Crystal, Space group, Theory, Density [g/cm³], Cohesive energy [eV/atom], States at Fermi level [per eV per atom]
Ca3Cu, Pnma, PBE, 2.35, 2.38, 0.96